First-principles data

Mo1 O5 Zr1 (No. 15), N atom occupying an O lattice site (site 2 of 3), 10% N doping; DFT (r2SCAN); lattice constant a: 7.766 Å; lattice constant b: 8.950 Å; lattice constant c: 7.864 Å; mean distance from the doped site to its nearest neighbour: 1.788 Å; change in volume per atom: 7.034 %
perovskite strontium ferrate(IV), Sc atom occupying a Fe lattice site, 1 out of 7; DFT (r2SCAN); lattice constant a: 3.857 Å; mean distance from the doped site to its 6 nearest neighbours: 2.048 Å; change in volume per atom: 2.383 %
Pt1 Ta1 (No. 63); DFT (r2SCAN); lattice constant a: 2.804 Å; lattice constant b: 10.38 Å; lattice constant c: 4.573 Å; density: 18.77 g/cm³; mean distance to the nearest neighbour: 2.725 Å; shortest distance between two atoms: 2.725 Å
La1 Pd1 Si1 (No. 198), Ba atom occupying a La lattice site, 12.5% Ba doping; DFT (r2SCAN); lattice constant a: 6.493 Å; mean distance from the doped site to its 20 nearest neighbours: 3.666 Å; change in volume per atom: 1.088 %
delafossite CuGaO2 (R-3m), Au substituting for Ga, 14.3% Au; hybrid DFT (HSE06); lattice constant a: 3.029 Å; lattice constant c: 17.16 Å; mean distance from the doped site to its 6 nearest neighbours: 2.172 Å; change in volume per atom: 3.474 %
FePd3 (P63/mmc), Cu substituting for Fe, 1 in 6; DFT (r2SCAN); lattice constant a: 5.485 Å; lattice constant c: 4.412 Å; mean distance from the doped site to its 12 nearest neighbours: 2.729 Å; change in volume per atom: -0.171 %
Ta2NiAl3 (R-3m), Au substituting for Ni, 1 in 4; DFT (r2SCAN); lattice constant a: 5.102 Å; lattice constant c: 11.90 Å; mean distance from the doped site to its 6 nearest neighbours: 2.560 Å; change in volume per atom: 2.002 %
Br2 Cl4 Rb2 V1 (No. 139), Ba atom occupying a Rb lattice site, 1 out of 8; DFT (r2SCAN); lattice constant a: 7.108 Å; lattice constant c: 10.25 Å; mean distance from the doped site to its 12 nearest neighbours: 3.483 Å
Bi1 In2 La1 Te4 (No. 10), Cd atom occupying a Bi lattice site, 1 out of 4; DFT (r2SCAN); lattice constant a: 7.933 Å; lattice constant b: 4.552 Å; lattice constant c: 8.198 Å; mean distance from the doped site to its 6 nearest neighbours: 3.146 Å; change in volume per atom: -2.555 %
kesterite CZTS; DFT (r2SCAN); lattice constant a: 5.414 Å; lattice constant c: 10.82 Å; vs experimental value: a = 5.434 Å (tetragonal)
Mo3 Nb2 Se10, two-dimensional crystal; DFT-PBEsol; lattice constant a: 3.330 Å; lattice constant b: 14.51 Å; height between the outermost atoms: 3.393 Å
Al1 F6 Gd1 (No. 225); DFT-PBEsol; lattice constant a: 8.037 Å; density: 3.816 g/cm³; mean distance to the nearest neighbour: 1.862 Å; mean distance from Gd to its 6 nearest neighbours: 2.206 Å
Ag1 Al1 Cu2 (No. 59); DFT (r2SCAN); lattice constant a: 4.307 Å; lattice constant b: 5.375 Å; lattice constant c: 4.700 Å; density: 7.995 g/cm³; mean distance to the nearest neighbour: 2.604 Å; shortest distance between two atoms: 2.575 Å
C1 N2 V1 W2 (No. 187), Zr atom occupying a W lattice site, 1 out of 8; DFT (r2SCAN); lattice constant a: 2.873 Å; lattice constant c: 8.323 Å; mean distance from the doped site to its 6 nearest neighbours: 2.247 Å; change in volume per atom: 1.753 %
Ti4InN3 (P63/mmc); DFT (r2SCAN); lattice constant a: 3.022 Å; lattice constant c: 23.90 Å
GeAs2Te4 (R-3m); r2SCAN+rVV10; lattice constant a: 4.084 Å; lattice constant c: 40.37 Å; vs experimental value: a = 4.083, c = 40.38 Å (trigonal)
Ge7 V10 (No. 162); DFT (r2SCAN); lattice constant a: 7.358 Å; lattice constant c: 5.015 Å
Co2 Cu1 Si2 (No. 127), Sn atom occupying a Si lattice site, 1 out of 12; DFT (r2SCAN); lattice constant a: 6.616 Å; lattice constant c: 2.600 Å; mean distance from the doped site to its 11 nearest neighbours: 2.565 Å; change in volume per atom: 3.267 %
Hf1 S2 Sn1 Te2 (No. 164); r2SCAN+D3(BJ); lattice constant a: 3.801 Å; lattice constant c: 12.66 Å
Cr1 V3 Zr2 (No. 166); DFT (r2SCAN); lattice constant a: 5.345 Å; lattice constant c: 11.72 Å
BaTiO3 (Amm2), Zr substituting for Ti, 12.5% Zr; hybrid DFT (HSE06); lattice constant a: 3.976 Å; lattice constant b: 5.733 Å; lattice constant c: 5.764 Å; mean distance from the doped site to its 6 nearest neighbours: 2.094 Å; change in volume per atom: 1.533 %
Co8 Pd1 (No. 139), Fe atom occupying a Co lattice site (next to 10 Co and 2 Pd), 1 out of 24; DFT-PBEsol; lattice constant a: 7.484 Å; lattice constant c: 3.528 Å; mean distance from the doped site to its 12 nearest neighbours: 2.512 Å; change in volume per atom: 0.315 %
C2 Hf3 N3 Zr2 (No. 12); DFT (r2SCAN); lattice constant a: 5.638 Å; lattice constant b: 3.252 Å; lattice constant c: 13.39 Å
Ca3 Mg1 O4 (No. 123), S atom occupying an O lattice site (next to 6 Ca), 1 out of 16; DFT (r2SCAN); lattice constant a: 3.435 Å; lattice constant c: 9.356 Å; mean distance from the doped site to its 6 nearest neighbours: 2.573 Å; change in volume per atom: 6.861 %
Cr1 In1 O2 (No. 166); DFT-PBEsol; lattice constant a: 2.983 Å; lattice constant c: 19.63 Å
Au1 K1 P1 Rb1 (No. 38); DFT (r2SCAN); lattice constant a: 6.324 Å; lattice constant b: 10.05 Å; lattice constant c: 7.488 Å
TlSe-type In0.5Ga0.5Te, Bi atom occupying a Ga lattice site, 1 out of 8; DFT (r2SCAN); lattice constant a: 8.551 Å; lattice constant c: 6.940 Å; mean distance from the doped site to its 4 nearest neighbours: 2.996 Å; change in volume per atom: 2.442 %
Cs2 K2 Sb2 Zn1 (No. 166); DFT (r2SCAN); lattice constant a: 6.350 Å; lattice constant c: 28.60 Å
Al3 Co1 Ta2 (No. 166), Ti atom occupying a Ta lattice site, 1 out of 8; DFT (r2SCAN); lattice constant a: 5.061 Å; lattice constant c: 11.79 Å; mean distance from the doped site to its 16 nearest neighbours: 2.954 Å; change in volume per atom: 0.034 %
Sc4PtPd2Zn (R-3m), Lu substituting for Sc (14-fold site), 1 in 16; DFT (r2SCAN); lattice constant a: 4.673 Å; lattice constant c: 23.00 Å; mean distance from the doped site to its 14 nearest neighbours: 3.091 Å; change in volume per atom: 0.780 %
Mg1 S5 Se1 Zn5 (No. 8); DFT (r2SCAN); lattice constant a: 16.90 Å; lattice constant b: 3.874 Å; lattice constant c: 7.746 Å
Al1 Cu1 Ru1 (No. 216), Mo atom occupying a Ru lattice site, 6.25% Mo doping; DFT (r2SCAN); lattice constant a: 5.638 Å; mean distance from the doped site to its 4 nearest neighbours: 2.418 Å; change in volume per atom: 0.522 %